Calculated properties

Within r2SCAN, V₆O₇ in R3̄ is found to have a ΔE_f of -2.42 eV atom⁻¹.
Within r2SCAN+rVV10, RhMgSb in Pnma is found to have a ΔE_f of -0.50 eV atom⁻¹.